First-principles data

Co₅NiGa₆ (0 1 0) (space group Cmmm) (d_slab = 18.1 Å) was studied in HISS (remark: doubtful: it includes the strain energy of another functional's geometry), where its surface energy equals 0.7 J/m².
Within r2SCAN+SOC, the (010) surface of Ti2Ru (space group Cmcm) (13.2 Å film) (remark: doubtful: it includes the strain energy of another functional's geometry) is found to have a surface energy of 2.6 J/m².
Within EAM (force field), the (001) surface of Pt2Au2Cu3 (space group P-1) (12.3 Å film) is found to have a surface energy of 2.6 J/m².
Within PBEsol, Hf₄NiAl (1 0 1) (space group P4/mcc) (d_slab = 6.1 Å) is found to have a surface energy of 2.0 J/m².
ScMnGe (1 0 0) (space group P4/nmm) (d_slab = 9.5 Å) was studied in vdW-DF2 (remark: doubtful: it includes the strain energy of another functional's geometry), where its surface energy equals 1.5 J/m².
Within PET-OMat-S (machine-learned potential), Ta₂WB₂ (1 0 0) (space group P4/mbm) (d_slab = 9.1 Å) is found to have a surface energy of 3.5 J/m².
Within PBEsol, the (110) surface of RhAg3Zn4 (space group P4/mmm) (6.5 Å film) is found to have a surface energy of 1.3 J/m².
RuRh₂ (0 0 1) (space group I4/mmm) (d_slab = 22.7 Å) was studied in MS-PBEl (remark: doubtful: it includes the strain energy of another functional's geometry), where its surface energy equals 2.6 J/m².
Within HSE06, YGeS (1 0 1) (space group P4/nmm) (d_slab = 17.2 Å) (remark: doubtful: it includes the strain energy of another functional's geometry) is found to have a surface energy of 0.8 J/m².
Within r2SCAN, In₂GaAs₂Sb (10-10) (space group P-3m1) (d_slab = 3.4 Å) is found to have a surface energy of 0.7 J/m².
Mg₄AgCu (1 0 0) (space group I422) (d_slab = 13.0 Å) was studied in HISS (remark: doubtful: it includes the strain energy of another functional's geometry), where its surface energy equals 1.0 J/m².
Mg₄La₂PtAg (1 1 0) (space group Amm2) (d_slab = 7.8 Å) was studied in vdW-DF2 (remark: doubtful: it includes the strain energy of another functional's geometry), where its surface energy equals 1.0 J/m².
The (010) surface of Rb2AgCl7 (space group C2/m) (10.3 Å film) was studied in r2SCAN+rVV10, where its surface energy equals 0.2 J/m².
Sc₆Cu₅Zn (0 1 0) (space group Cmmm) (d_slab = 6.8 Å) was studied in PET-MAD-S 1.6 (machine-learned potential), where its surface energy equals 1.5 J/m².
ordered In₀.₅Al₀.₅Se (0 1 0) (space group Cc) (d_slab = 8.7 Å) was studied in PBEsol, where its surface energy equals 0.2 J/m².
Ta₁₂Cr (10-11) (space group R-3m) (d_slab = 4.6 Å) was studied in r2SCAN+SOC (remark: doubtful: it includes the strain energy of another functional's geometry), where its surface energy equals 2.6 J/m².
Within PET-OMat-S (machine-learned potential), the (110) surface of TiAgAl2 (space group P4mm) (6.3 Å film) is found to have a surface energy of 1.1 J/m².
Within GAM, RuRh₃ (0001) (space group P6₃/mmc) (d_slab = 4.3 Å) (remark: doubtful: it includes the strain energy of another functional's geometry) is found to have a surface energy of 2.1 J/m².
The (100) surface of Sr2ScO3Cl (space group P4/nmm) (10.2 Å film) was studied in vdW-DF2 (remark: doubtful: it includes the strain energy of another functional's geometry), where its surface energy equals 0.9 J/m².
Within PBEsol, the (010) surface of Mn2B (space group Fddd) (5.3 Å film) (remark: doubtful) is found to have a surface energy of 3.8 J/m².
Ta₁₀W (1 0 0) (space group C2/m) (d_slab = 5.8 Å) was studied in EAM (force field), where its surface energy equals 2.5 J/m².
Within LDA, V₂Co₂Zn (1 0 1) (space group P4/mbm) (d_slab = 9.9 Å) (remark: doubtful: it includes the strain energy of another functional's geometry) is found to have a surface energy of 3.2 J/m².
Within HISS, TiTaIr₂ (1 1 0) (space group P4/mmm) (d_slab = 8.2 Å) (remark: doubtful: it includes the strain energy of another functional's geometry) is found to have a surface energy of 3.2 J/m².
YRhBi₂ (1 0 0) (space group P4/nmm) (d_slab = 6.8 Å) was studied in LDA (remark: doubtful: it includes the strain energy of another functional's geometry), where its surface energy equals 0.9 J/m².
CoPdCuSn (11-20) (space group P3m1) (d_slab = 3.9 Å) was studied in HSE06 (remark: doubtful: it includes the strain energy of another functional's geometry), where its surface energy equals 0.2 J/m².
UAg₂Tl₂Se₄ (0 1 0) (space group C2/m) (d_slab = 6.3 Å) was studied in r2SCAN (remark: doubtful: it includes the strain energy of another functional's geometry), where its surface energy equals 0.6 J/m².
RbK₂NbO₄ (1 0 0) (space group I-42m) (d_slab = 14.8 Å) was studied in PBEsol, where its surface energy equals 0.4 J/m².
Ta₄GaGeC₂ (11-20) (space group P-6m2) (d_slab = 4.7 Å) was studied in SevenNet-l3i5 (machine-learned potential), where its surface energy equals 2.2 J/m².
Within r2SCAN, Mg₂Sc₂MnS₆ (1 1 0) (space group C2/m) (d_slab = 15.7 Å) is found to have a surface energy of 0.8 J/m².
Within SevenNet-0 (machine-learned potential), MgInAl (1 0 0) (space group P4/nmm) (d_slab = 6.2 Å) is found to have a surface energy of 0.5 J/m².
Within MEAM (force field), Co₃Pd (1 0 0) (space group I4/mmm) (d_slab = 5.4 Å) is found to have a surface energy of 2.3 J/m².
Within SCAN+rVV10, MgNiP (1 0 0) (space group P4/nmm) (d_slab = 7.5 Å) (remark: doubtful: it includes the strain energy of another functional's geometry) is found to have a surface energy of 1.3 J/m².